Computed values

Formula  Space group  System  Functional  N(E) within ~0.2 eV of E_F [states/eV per atom]
HfN  P63/mmc  at 5 GPa, started as NiAs type  r2SCAN meta-GGA  0.322